Simulation summary

formula & case & method & remark & ¹⁷O NMR quadrupolar coupling parameter C_Q [MHz] & EFG asymmetry parameter η \\
\hline
InGaZnO$_4$ in a low-density amorphous state at 5.24 g/cm³ & O atom (neighbours Zn at 1.85 Å (which has 3 O), Ga at 1.90 Å (5 O), Ga at 1.95 Å (4 O); 3.53 Å from the defect) at an O vacancy (charge 0; the missing O was bonded to 1 In, 1 Ga and 1 Zn; nearest metals Ga at 1.5 Å, In at 1.9 Å, Zn at 3.0 Å, Zn at 3.4 Å and Zn at 3.7 Å) & LAK on r2SCAN geometries & such values missed their lab check; a learned potential made the glass & 5.47 & 0.12 \\